Computed values

Crystal & Symmetry & System & Theory & Remark & Result & experimental value \\
\hline
wurtzite InSb & P63mc & (11-20) surface, 6.9 Å film & rev-vdW-DF2 & - & ionization potential 5.07 eV & InSb (F-43m): ionisation energy 4.8 eV (photoemission threshold) \\
BAlN2 & P3m1 & (11-20) surface, 5.7 Å film & PBE+D3(BJ) & - & electron affinity 2.76 eV & - \\
Li2Mg3As2Se & #123 & - & PET-OMat-S (machine-learned potential) & - & energy of formation -0.69 eV per atom & - \\
tetragonal LaVO4 & I41/amd & (110) surface, 7.9 Å film & GGA-PBEsol & - & ionization potential 7.17 eV & - \\
HfZrS2Se2 & #6 & neutral sulfur-on-selenium antisite defect (next to 2 Hf and 1 Zr), 24-atom supercell, referenced to the pure elements & r2SCAN+D3(BJ) & - & defect formation energy -0.46 eV & - \\
Bi5Sb3 & #160 & - & r²SCAN & - & calculated gap between filled and empty levels 0.000 eV & - \\
Cd2AsBr(11-20) & #156 & slab thickness = 8.3 Å & PBE+D3(BJ) & doubtful: it includes the strain energy of another functional's geometry & surface energy 0.44 J/m² & - \\
Li3Bi & - & (0001)-oriented film, thickness ≈ 8 Å, Na substituted for the outermost Li & HSE03 & - & calculated smallest direct gap 0.354 eV & - \\